DFT results

Calculations on CrPtPd6 in P4/mmm with PET-OMat-S (machine-learned potential) yield a formation energy of -0.06 eV per atom.
With DFT-LDA, we obtain for Co2PtGa3 in P4/mmm (remark: doubtful: it includes the strain energy of another functional's geometry) a formation energy of -0.42 eV per atom.
With r²SCAN, we obtain for InGeTe2 in P4/mmm a formation energy of -0.17 eV per atom.
With PET-OMAD-S (machine-learned potential), we obtain for ordered Ta0.625Nb0.375 in P4/mmm a formation energy of 0.00 eV per atom.
With GGA-PBEsol, we obtain for Ag2ZnSiS2Te2 in Cm a formation energy of -0.26 eV per atom.
Calculations on C14 Mo2Co3Si with SOGGA yield a formation energy of -0.41 eV per atom.
With N12, we obtain for Pb4SnS3Se2 in I4/mmm a formation energy of -0.42 eV per atom.
Calculations on TiCr5Al2 in P-4m2 with OFR2 yield a formation energy of -0.03 eV per atom.
With PBEsol+D3, we obtain for NaInGeS4 in I-4 a formation energy of -0.76 eV per atom.
Calculations on Rb2FeSe2 in Ibam with r2SCAN+rVV10 (remark: doubtful: it includes the strain energy of another functional's geometry) yield a formation energy of -1.04 eV per atom.
With HSE, we obtain for Mg2RuIn in P63/mmc (remark: doubtful: it includes the strain energy of another functional's geometry) a formation energy of -0.11 eV per atom.
With vdW-DF-cx, we obtain for cubic MoC a formation energy of 0.06 eV per atom. In experiments on MoC (phase not stated), the formation enthalpy is -8.368 kJ/mol, or -0.04336 eV/atom (298 K).
With RPA@r2SCAN, we obtain for WMoRuNi in Pmm2 a formation energy of 0.07 eV per atom.
With r²SCAN, we obtain for MgGe2Sn2O5 in Cm (remark: doubtful: it includes the strain energy of another functional's geometry) a formation energy of -1.56 eV per atom.
Calculations on RuSn2 in I4/mcm with GGA-PBEsol yield a formation energy of -0.19 eV per atom.
Calculations on Ta2Te9 in C2/c with r2SCAN+D3(BJ) yield a formation energy of -0.24 eV per atom.
Calculations on CrPt6Bi in P4/mmm with DFT-LDA yield a formation energy of -0.06 eV per atom.
With GGA-PBEsol, we obtain for InBPSb in P2221 a formation energy of 0.24 eV per atom.
With GGA-PBEsol, we obtain for Co3IrNi2 in P2/m a formation energy of 0.04 eV per atom.
Calculations on Ta3Mn5Co3Zn in P3m1 with r²SCAN (remark: doubtful: it includes the strain energy of another functional's geometry) yield a formation energy of 0.01 eV per atom.
With PET-OMat-S (machine-learned potential), we obtain for MgLa4Ag2Zn in R-3m a formation energy of -0.23 eV per atom.
Calculations on C18H10Cl2Sb2O4 in P21/c with rVV10 yield a formation energy of -0.18 eV per atom.
Calculations on TiFe2Cd in P4/mmm with rVV10 (remark: doubtful) yield a formation energy of 0.11 eV per atom.
With GGA-PBEsol, we obtain for RhCoNi2Ag2 in Cm a formation energy of 0.23 eV per atom.